{"formula": "adsorbed CH2C(CH)NH on θ-CuAl2(101) with mixed Al/Cu termination", "xc": "rev-vdW-DF2", "remark": "a pose that displaces a surface atom is lower", "N-H bond length of the adsorbed species [angstrom]": 1.02}